Simulation summary

When TaPd12Sn3 (space group P4/mmm) is calculated with r2SCAN, the mean imaginary dielectric constant ε₂ due to interband transitions at wavelengths of 800 to 2500 nm is 43.

When SrZn2Sn2 (space group P4/nmm, no. 129) is calculated with r2SCAN, the mean imaginary dielectric constant ε₂ due to interband transitions at wavelengths of 800 to 2500 nm is 14.